According to r2SCAN with semicore states, an O atom (bonded to 2 In and 1 Zn at 1.95 to 2.09 Å) in amorphous InGaZnO4 (cooled at 3 K/ps) (defect-free, quenched sample 2) (remark: such values missed their lab check; a learned potential made the glass) has a ¹⁷O quadrupolar coupling constant C_Q of 4.84 MHz.